Calculations on an In atom (bonded to 6 O; to 5 O without the defect; 3.85 Å from the defect) at an O vacancy holding one H (charge -1; as H on metal; the missing O was bonded to 1 In and 2 Ga; nearest metals Ga at 1.7 Å, Ga at 1.8 Å, In at 2.5 Å, Ga at 3.4 Å and Zn at 3.4 Å) in amorphous InGaZnO<sub>4</sub> cooled from the melt at 270 K/ps with LAK on r²SCAN geometries (remark: such values missed their lab check, which had only other elements; a learned potential made the glass; metals trap two of the electrons, and in HSE06 such forms are almost never as stable as charge +1; includes a lasting rearrangement of the glass) yield a quadrupole coupling C_Q of ¹¹⁵In of -44 MHz.